Compound  Space group  System  Theory  Lowest zone-center optical phonon frequency (negative if imaginary) [1/cm]
beta-tridymite SiO2  -  -  Vashishta (force field)  -156.0
Se  P3121  +1.5% biaxial strain in the (0001) plane  PBEsol+D3(BJ)  139.5
Ge5 Si1  P-3m1  (0001) biaxial strain, ε = -2%  GGA-PBEsol  38.25
Ni1 Se1  P4_2/mmc  -  GGA-PBE  145.4
Ga1 P1  -  [110]–[001] shear strain: +4.5%  GFN1-xTB (tight binding)  287.4
Hf1 Si1  Cmmm  -  GGA-PBEsol  94.29
Ga1 In2 P1 Sb2  P3m1  -  PET-OMat-S (machine-learned potential)  30.96
Cd3 Mg1 S6 Zn2  P3m1  -  PET-MAD-S 1.6 (machine-learned potential)  28.39